PBEsol gives the band of the O-H stretch of hydrogen-bonded OH bonded to Si (the 2nd highest in wavenumber of 3 such; one mode per cell) at the reacting site after the step O-H* + SiMe3(NEt2) → O-SiMe2(NEt2)* + CH4 on amorphous SiO2 with 4.1 OH per nm² (1.5 nm² cell) (remark: one small patch, and a learned potential made the glass; the product may have lower forms) a mean length of the bonds involved in the stretch of 1.008 Å.
PBEsol predicts that the band of the antisymmetric N-C stretch of CH3 bonded to N (mixed with the rock of CH3 bonded to N; the 2nd highest in wavenumber of 3 such; one mode per cell) at the reacting site after the step Hf(NMe2)4 → Hf(NMe2)3* + NMe2* on pristine AlN(10-10) (0.9 nm² cell) (remark: the product may have lower forms) has a mean length of the bonds involved in the stretch of 1.461 Å.
PBEsol predicts that the band of the O-H stretch of hydrogen-bonded OH bonded to Si (one mode per cell) at the reacting site after the step O-SiH2(NEt2)* + H2O → O-SiH2(OH)* + HNEt2 (earlier: SiH2(NEt2)2 binds at O-H and loses NEt2 as HNEt2) on amorphous InGaZnO4 with 6.9 OH per nm² (1.2 nm² cell) (remark: one small patch, and a learned potential made the glass; the product may have lower forms) has a mean length of the bonds involved in the stretch of 1.027 Å.
rev-vdW-DF2 gives the band of the C-H stretch of CH bonded to two C and two Ru (2 modes per cell) at the reacting site after the step RuCp2 → C10H9Ru* + H* (RuCp2 dissociates at a C-H bond of a ring) on bare Ru(0001) (1.0 nm² cell) (remark: the product may have lower forms) a mean length of the bonds involved in the stretch of 1.094 Å.
rev-vdW-DF2 predicts that the band of the Si-H stretch of SiH bonded to three Si (3 modes per cell) beside the reacting site before the step SiHCl3(g) → SiCl3* + H* (at two bonded surface atoms (bare Si and bare Si)) on otherwise H-passivated (110) surface of Si (1.3 nm² cell) has a mean length of the bonds involved in the stretch of 1.509 Å.
r2SCAN+rVV10 gives the band of the Si-O stretch of OH bonded to Si (4 modes per cell) at the reacting site before the step O-H* + Hf(NMe2)4 → O-Hf(NMe2)3* + HNMe2 on β-Si3N4(0001) with 6.0 OH/nm² and 6.0 NH/nm² (1.5 nm² cell) a mean length of the bonds involved in the stretch of 1.632 Å and a Cartesian spring constant between the bonded atoms along the internuclear axis of 26.0 eV/Å².
rev-vdW-DF2 gives the band of the symmetric N-C stretch of CH3 bonded to N (the lower in wavenumber of 2 such; one mode per cell) at the reacting site after the step SiMe2(NMe2)2 → SiMe2(NMe2)* + NMe2* on bare monoclinic HfO2(-111) (1.3 nm² cell) (remark: the product may have lower forms) a mean length of the bonds involved in the stretch of 1.482 Å.
r2SCAN+rVV10 predicts that the band of the C-H stretch of CH3 bonded to Mo and Si (the 3rd highest in wavenumber of 3 such; one mode per cell) at the reacting site after the step SiHMe3 → SiMe3* + H* on bare (110)-oriented Mo (1.1 nm² cell) (remark: the product may have lower forms) has a mean length of the bonds involved in the stretch of 1.129 Å and a Cartesian spring constant between the bonded atoms along the internuclear axis of 20.6 eV/Å².
PBEsol predicts that the band of the symmetric C-H stretch of CH3 bonded to N (one mode per cell) at the reacting site after the step SiMe3(NMe2) → SiMe3* + NMe2* on bare (111)-oriented Al (1.1 nm² cell) (remark: the product may have lower forms) has a mean length of the bonds involved in the stretch of 1.113 Å.
rev-vdW-DF2 predicts that the band of the antisymmetric C-H stretch of CH3 bonded to C (4 modes per cell) at the reacting site after the step ZnEt2 → ZnEt* + Et* on bare (111)-oriented Ir (1.0 nm² cell) (remark: the product may have lower forms) has a mean length of the bonds involved in the stretch of 1.106 Å.
rev-vdW-DF2 gives the band of the Ge-H stretch of GeH bonded to three Ge (one mode per cell) beside the reacting site before the step AsH3(g) → AsH2* + H* (at two bonded surface atoms (bare Ge and bare Ge)) on otherwise H-covered Ge(110) (1.4 nm² cell) a mean length of the bonds involved in the stretch of 1.566 Å.
rev-vdW-DF2 predicts that the band of the antisymmetric La-O stretch of O bonded to three La and Mo (mixed with the La-O stretch of O bonded to La and Mo; 2 modes per cell) at the reacting site after the step MoO2Cl2 → MoO2Cl* + Cl* on bare hexagonal-structure La2O3(0001) slab (1.2 nm² cell) (remark: the product may have lower forms) has a mean length of the bonds involved in the stretch of 2.354 Å.